Simulation summary

Q: What does LDA give for Ti6RhNi (Pm-3)?
A: The volume is 14.4 Å³/atom.

Q: What does PBEsol give for VNi6Cd (P4/mmm)?
A: The volume is 11.5 Å³/atom.

Q: What does r2SCAN give for Mg3CdPt4In4 (P-43m)?
A: The formation energy is -0.63 eV/atom.

Q: What does r2SCAN give for ScRhNi2 (P4/mmm) (on the lattice of ScRhPt2)?
A: The density of states within about 0.2 eV of the Fermi level is 0.736 states/eV per atom, the mean Fermi velocity is 3.336 10⁵ m/s, the spin polarisation near the Fermi level is -51.21 % and the largest spin moment on one atom is 0.621 μB.

Task: estimate the r2SCAN result for Zr2MoCu (Fm-3m).
Answer: electron-phonon coupling constant λ 0.388 and electrons' mean free path at 300 K 5.617 nm

Q: What does MACE-MPA-0 (machine-learned potential) give for KNaTa2O6 (Fm-3m) ((001) in-plane biaxial strain of -3%)?
A: The volume is 12.3 Å³/atom.

Q: What does r2SCAN give for Hf2SiN (Immm)?
A: The bulk modulus is 157 GPa.

Q: What does HSE06 give for ordered Zr0.5Hf0.5Ru (P4/mmm) (lattice fixed to that of ZrTaRu2)?
A: The density of states within about 0.2 eV of the Fermi level is 0.176 states/eV per atom and the mean Fermi velocity is 6.199 10⁵ m/s.